Simulation summary

formula; symmetry; system; method; mean distance to the nearest neighbour [Å]; distance between the film's outermost nuclei [Å]; shortest distance between two atoms [Å]
Mg₅In₂Ga intermetallic; I4/mmm; (100)-oriented surface, 4.5 Å slab; DFT (r2SCAN); 2.925; 3.089; 2.774